Calculated properties

Formula, Symmetry, Case, Method, Remark, Result
bare rutile GeO2(110), -, "ordered monolayer of the sulfonic acid C6H6O3S (R-SO3H → RSO3* + H*, R = phenyl, H* on a surface anion), molecular coverage 2.8 nm⁻², 1 per periodic cell", optB88-vdW on rev-vdW-DF2 geometries, not checked against measurements; sensitive to the slab's thickness, SAM formation energy per molecule vs the unfunctionalized surface and gas-phase precursor (negative if exothermic) -2.81 eV
"vacancy-compensated Tm-doped Pca2₁ Hf0.5Zr0.5O2, Tm on 12.5% of cation sites and vacancies on 3.12% of O sites", -, "zero stress, one Hf14Zr14Tm4O62 special quasirandom structure (SQS)", r2SCAN+rVV10, -, "Q_Bader(Tm), mean 2.21 e; Q_Bader(Hf), mean 2.72 e; Q_Bader(Zr), mean 2.68 e; Q_Bader(O), mean -1.36 e"
cubic As1 Ga1, "F-43m, cubic", "Be on Ga's site at the As core of the Lomer edge dislocation, Burgers vector 1/2⟨110⟩, line along ⟨110⟩, glide plane (001), core structure: 5/7 ring, one defect per 16.0 Å of line", HSE06 on r2SCAN geometries, "the same calculation in r2SCAN missed its lab check in Si; includes the potential of a charged line, which depends on the cell; the crystal between the cell's cores is strongly sheared", binding energy to the dislocation (positive = attractive) at a Fermi level 0.28 eV above the VBM 0.59 eV; binding energy to the dislocation (positive = attractive) at a Fermi level 0.69 eV above the VBM 0.59 eV
Co(CO)3(NO) adsorbed on the Co/Si-terminated CoSi2(110) surface, -, -, rev-vdW-DF2, a bond is so stretched that an adsorbate may be little more than its pieces; a ligand is bound by another atom than usual, ΔZPE of adsorption -0.03 eV; net atoms-in-molecules (AIM) charge of the adsorbate -1.84 e; ΔΦ upon adsorption (1 adsorbate per 1.21 nm²) 0.66 eV; highest harmonic vibrational frequency of the adsorbate 2026 cm^-1
clean m-HfO2(001), -, "surface Hf atom (bonded to 6 O, and to Cl of the adsorbate; 1.2 Å below the adsorbate-free surface's top heavy atom) beside intact adsorbed TaCl5, adsorbed at a surface density of 0.95 × 10¹⁴ per cm²", r2SCAN ΔSCF on r2SCAN+rVV10 geometries, "its lab check passed, but had no case like this; the surface is metastable, as it has a lower form; at best metastable, as a reacted form is lower; less sure for a transition metal in a compound", Hf 4f7/2 core-level shift with respect to the substrate line 0.32 eV; Hf 4f7/2 initial-state shift vs. the substrate line 0.27 eV; final-state relaxation term in BE(Hf 4f7/2) − BE(substrate Hf 4f7/2) 0.05 eV
clean Ni(111) single-crystal surface, -, "ordered monolayer of the thiol C6HF5S (R-SH → RS* + ½ H2, R = pentafluorophenyl), molecular coverage 3.21 nm⁻², 2 per periodic cell", BEEF-vdW on rev-vdW-DF2 geometries, not checked against measurements; uncertain by about 0.2 μB, spin moment of the ferromagnetic slab after coating minus that before -0.6 μB per molecule
B3-type GaN with cation-site occupancies of 12.5% Ca and 12.5% Ge, -, "zero stress, one Ga36Ca6Ge6N48 special quasirandom structure (SQS)", r2SCAN+rVV10, -, effective coordination number (ECN) of N 3.7; mean bond distance of N to its bonded neighbours 1.950 Å
AB-type thermal TiSi2 ALD with Ti(CH3)Cl3 (A) and SiH2Cl2 (B) on Si-terminated C49-TiSi2(021) (lattice constants a < c < b), -, "doses: 10 Pa for 2 s then 100 Pa for 10 s, with 5 s purges", a mean-field microkinetic model on rev-vdW-DF2 (worse than guessing on published processes), "this model missed its lab check; the model has no sink for the precursor's carbon, so any that stays limits growth; some by-products' volatility is assumed; saturation is unsure, as dense layers rebuild the surface; no growth of TiSi2, with solid C favoured; that may be false, as this functional puts deposition too far uphill", net Si GPC at 100 °C 0.00 atoms/nm²; net Ti GPC at 100 °C 0.00 atoms/nm²; net Si GPC at 200 °C 0.00 atoms/nm²; net Ti GPC at 200 °C 0.00 atoms/nm²; net Si GPC at 300 °C 0.00 atoms/nm²; net Ti GPC at 300 °C 0.00 atoms/nm²
Cu2Al3 in amorphous form, -, "quenched from the melt, no thermal motion", r2SCAN + Kubo-Greenwood on PBEsol geometries, this method missed its lab check on glasses; a learned potential made the glass, residual dc resistivity 60.5 micro-ohm cm
elementary step BH2OC(CH3)(CHC(CH3)(O))(ads) → acac(ads) + BH2(ads) on the Mo(110) surface, -, acac: acetylacetonate, harmonic transition-state theory on optB88-vdW//rev-vdW-DF2, "the same calculation in rev-vdW-DF2 missed its lab check on barriers; a lower, chelated state may have been missed", log10 of the forward rate constant in s⁻¹ at 200 °C 8.8; log10 of the forward rate constant in s⁻¹ at 300 °C 9.7; log10 of the forward rate constant in s⁻¹ at 400 °C 10.3
ferroelectric orthorhombic (Pca2_1) Hf0.5Zr0.5O2(001) sandwiched between short-circuited Si-terminated CoSi2(001) electrodes, -, "8 cation planes thick, ordered alloy, fluorite-type CoSi2 strained to fit the film, abrupt single-domain model, polarization counted from cubic fluorite, with 1/2 O removed for each outermost cation at its top interface, polarized toward the top interface", TASK on r2SCAN+rVV10 geometries, not checked against measurements; the electrode is strained by up to 5.1%, top-interface n-type SBH change from its stoichiometric value -0.30 eV
"GaN, layered hexagonal, buckling suppressed by constraint, cation-site dopants Li (4.17%) and Ta (4.17%)", -, "zero stress, one Ga44Li2Ta2N48 special quasirandom structure (SQS)", HSE06 on r2SCAN+rVV10 geometries, not checked against measurements, relative energy with respect to the wurtzite phase 385.5 meV per formula unit
cubic Be1 Se1, "F-43m, cubic", "tensile loading in the [111] direction, uniaxial stress state", r2SCAN, -, stiffness of the softest long-wavelength acoustic mode at a tensile strain of 12.5% -0.7 GPa
InAlP2 (P-4m2) with Zn on 3.12% of the In sites (3.4×10²⁰ cm⁻³), -, "ordered alloy, periodic array of neutral dopants, at the undoped r2SCAN lattice, no spin-orbit coupling", TASK on r2SCAN geometries, the same calculation in HSE06 missed its lab check, optical effective mass m*_opt of the dopant-free host with as many holes and a uniform neutralizing background 0.581 mₑ; unscreened Drude plasma frequency of the pure host with equivalent jellium-compensated hole doping 0.898 eV
Al2O3 on As-terminated In0.5Ga0.5As(001), -, "As atom (bonded to 1 H at 1.51 Å, 1 Al at 2.45 Å, 1 Ga at 2.53 Å and 1 In at 2.66 Å; bonded to the added H; 1.4 Å into the In0.5Ga0.5As from the interface) at a regular As-As bond with added 2 H (charge +2; 1.1 Å into the In0.5Ga0.5As from the interface) in a stack", r2SCAN ΔSCF on HSE06 geometries, atoms' shifts narrowly missed their lab check; one small model of the interface; the alloy is an ordered stand-in; atoms move off their sites, XPS binding-energy shift of As 3d from the same atom's defect-free value 0.81 eV
Hf1 O4 Zr1, "Pc, monoclinic", "point defect Rh_Hf, polar orthorhombic phase, Hf and Zr in alternate (001) planes, charge +1, spin 1, about C1 symmetry, nucleus: Zr with 7 O at 2.03 to 2.33 Å, 3.4 Å from the atom with the most spin", HSE06, "not checked against measurements; the sign means little, as η is near 1", ⁹¹Zr nuclear quadrupole coupling constant (NQCC) -26.1 MHz; η 0.95
otherwise H-terminated 3C-SiC(001)-(2×1), -, "band of the bend of SiH bonded to two C and Si (the lower in wavenumber of 2 such; one mode per cell) beside the reacting site before the step C2H2(g) → C2H2* (at the two atoms of one dimer (bare Si and bare Si)), 1.5 nm² surface cell", PBEsol, "not checked against measurements; less sure, as it couples to atoms that were held", I_IR per cell (E ⊥ surface) 0.2 km/mol
wurtzite-phase Al0.67Sc0.33N (0001) layer between two grounded Ru-terminated RuAl (001) contacts, -, "8 cation planes thick, ordered alloy with zigzag chains of the rarer cation, CsCl-type RuAl strained to fit the film, abrupt single-domain model, polarized from bottom to top, with one N moved from the film's outermost layer into the electrode at the bottom interface, one per 83 Å², neutral cell, planes counted from the interface that the polarization points away from", r2SCAN+rVV10, not checked against measurements; the electrode is strained by up to 5.5%, polar cation–anion off-centring along the film normal in cation layer 7 0.47 Å; polar cation–anion off-centring along the film normal in cation layer 8 0.48 Å
2H-AlN, -, "nearest-neighbor B_Al–S_N pair, charge -1, atom: B with 3 N at 1.68 to 1.69 Å and 2 Al at 2.19 to 2.20 Å, part of the defect", HSE06 ΔSCF on r2SCAN geometries, "such values missed their lab check, which had only other elements", B 1s binding energy minus that of boron substituting for aluminum in charge state 0 -3.22 eV
homogeneous gas reaction in which HfI4 and BCl3 swap ligands to yield HfClI3 and BCl2I, -, -, PBE0-D3(BJ)//ωB97X-D3(BJ), not checked against measurements, singlet TS enthalpy at 298 K with respect to the isolated reactants (step 1 of 2) 9.1 kJ mol⁻¹
cubic In2O3, -, "nearest-neighbor Ge_In–N_O pair, lowest-energy structure taken separately for each charge", r2SCAN, not checked against measurements, "Ω_rel at q = 0 -8.7 Å³; (dE_f/dε_∥)_min over orientations, (001) biaxial strain, tension positive, q = 0 90 meV/%; largest (most positive or least negative) strain derivative of the formation energy among defect orientations, (001) biaxial tension, q = 0 96 meV/%; dE_f/dε for uniaxial stress ∥ [110] (ε > 0 in tension, q = 0, min. over orientations) 15 meV/%; strain derivative of the defect formation energy for uniaxial stress along [110] (tensile strain positive), charge state 0, maximum over defect orientations 46 meV/%"
monoclinic As2 Se3, "C2/m, monoclinic", "point defect Ni_i, optimal growth conditions for doping, Ni at -0.79 eV on a chemical-potential scale where the pure element is 0", r2SCAN+rVV10 with HSE06 band edges, a lower state may be missing; the defect may not keep this charge in a larger cell; not checked against measurements, formation energy at the VBM for charge state +4 0.78 eV
"unpassivated θ-TaN(0001), Ta-terminated", -, "ordered monolayer of the phosphonic acid C8H19O3P (R-PO(OH)2 → RPO3H* + ½ H2, R = octyl), molecular coverage 3.84 nm⁻², 2 per periodic cell", optB88-vdW on rev-vdW-DF2 geometries, "not checked against measurements; the uncoated surface has a lower, rebuilt form; a head's P has sunk onto the metal, so it's no plain phosphonate; a packing that reacted further is lower, so the layer may not last; a proton has passed between the heads, so the equation gives their average form", SAM formation energy per molecule vs the unfunctionalized surface and gas-phase precursor (negative if exothermic) -4.25 eV
amorphous gallium-zinc oxide (1:5 Ga:Zn), -, "Ga atom (with a share of the trapped electrons; neighbours O at 1.92, 2.01 and 2.02 Å; nearest metal Zn at 2.70 Å; 1.53 Å from the defect) at an O vacancy holding one H (charge -1; as H on metal; the missing O was bonded to 1 Ga and 2 Zn; nearest metals Ga at 1.5 Å, Zn at 1.5 Å, Zn at 1.9 Å, Zn at 3.1 Å and Zn at 3.2 Å)", LAK on r2SCAN geometries, "such values missed their lab check; a learned potential made the glass; it may ionize in a larger cell; metals trap two of the electrons, and in HSE06 such forms are almost never as stable as charge +1", ⁷¹Ga NMR quadrupolar coupling parameter C_Q -28.3 MHz; quadrupole asymmetry parameter η 0.23
amorphous In-Ga-Zn oxide (In:Ga:Zn = 2:3:1), -, "O atom (bonded to 1 In and 2 Ga; to 1 In, 2 Ga and 1 Zn without the defect; 3.34 Å from the defect) at interstitial H (charge -1; as a hydroxyl; nearest metals In at 2.6 Å, In at 2.7 Å, In at 2.7 Å, In at 2.8 Å and In at 2.9 Å)", r2SCAN, "such values missed their lab check; a learned potential made the glass; it may ionize in a larger cell; metals trap two of the electrons, and in HSE06 such forms are almost never as stable as charge +1; includes a lasting rearrangement of the glass", ¹⁷O quadrupolar coupling constant C_Q 4.95 MHz; quadrupole asymmetry parameter η 0.67
oxygen vacancy with incorporated hydrogen near the interface between amorphous La2O3 and the amorphous SiO2 beneath it, -, distance from interface 1 into the amorphous La2O3: 2.4 Å, HISS, one site in one model; not checked against measurements, "E_bind of H (isolated-atom reference, positive = stable against loss of the atom), same charge +1 with and without the atom 3.43 eV; E_bind of H (isolated-atom reference, positive = stable against loss of the atom), same charge 0 with and without the atom 3.22 eV"
amorphous indium-zinc oxide (1:2 In:Zn), -, O atom (of those within 4 Å) whose 1s level changes most at an O vacancy (charge +2), LAK ΔSCF on r2SCAN geometries, "not checked against measurements; a learned potential made the glass; without the cell's charged background, about 0.2 eV higher per unit of positive charge; some sites aren't minima in HSE06; some sites include a lasting rearrangement of the glass", "site-averaged O 1s CLS in 4-fold zinc coordination (5 sites, site BE minus mean O BE in the defect-free film) 0.53 eV"
N vacancy in the interfacial region of pseudomorphic Al0.5Ga0.5N on GaN(0001), -, "1.5 Å into Al0.5Ga0.5N from interface 2, N-face (000-1) GaN against Al0.5Ga0.5N, site bonded to 2 Al + 2 Ga", TASK, one site in one model; shallow levels aren't counted, stable charge state at the VBM of GaN 1 e; stable charge state at the CBM of GaN -1 e
a layer of atomic F on the Si-terminated ZrSi2(021) surface, -, "axes c < a < b, 4.9 F atoms/nm²", rev-vdW-DF2, this method missed its lab check on pure metals, "layer adsorption energy per F atom, referenced to HF(g) minus ½ H2(g), exothermic negative -1.33 eV"
Ru(PhEt)(chd) adsorbed on Ru(0001) precovered with 7.5 CO per nm², -, "1.59 nm² cell, PhEt: ethylbenzene, chd: 1,3-cyclohexadiene", rev-vdW-DF2, this method missed its lab check on clean surfaces, adsorbate binding energy (negative = attractive) -1.97 eV; ΔΔE_ads vs. clean surface (positive = weaker binding) -0.03 eV
reaction Ni(EtCp)2(g) + 3 AlH3(N(CH3)3)(g) → NiAl3(s) + 2 EtCpH(g) + 3 N(CH3)3(g) + 7/2 H2(g), -, EtCpH: 1-ethylcyclopentadiene, ωB97M(2) with measured sublimation enthalpies and rev-vdW-DF2's formation energy of the solid, the same calculation in ωB97M-V missed its lab check, Δ_rH(298 K) -0.94 eV
amorphous gallium-zinc oxide (1:1 Ga:Zn), -, "Ga atom (bonded to 4 O at 1.77 to 1.90 Å), melt-quench model no. 4, without defects", LAK on r2SCAN geometries, such values missed their lab check; a learned potential made the glass, ⁷¹Ga NMR quadrupolar coupling parameter C_Q -26.2 MHz